binary-encounter-Bethe (BEB) theory on G0W0 levels//ωB97X-D3(BJ) run on gaseous SiCl3(hfac), name: trichloro(hexafluoroacetylacetonato)silane (remark: not checked against measurements) finished: Maxwellian electron-impact ionization rate coefficient at T_e = 2 eV = 2.4e-16 m³/s, Maxwellian electron-impact ionization rate coefficient at T_e = 3 eV = 2.7e-15 m³/s, Maxwellian electron-impact ionization rate coefficient at T_e = 5 eV = 2.3e-14 m³/s, Maxwellian electron-impact ionization rate coefficient at T_e = 10 eV = 1.5e-13 m³/s
PBEsol ΔSCF on r2SCAN+rVV10 geometries run on clean In0.5Ga0.5As(110) surface, C atom (bonded to 3 H and O) of intact adsorbed MeOH, coverage 0.69 per nm² (remark: its lab check passed, but had no case like this; the alloy is an ordered stand-in; less sure, as electrons probably drifted into a level that the hole pulls down) finished: E_B(C 1s) (adsorbate-free surface E_vac = 0, calibrated to one experimental line) = 291.50 eV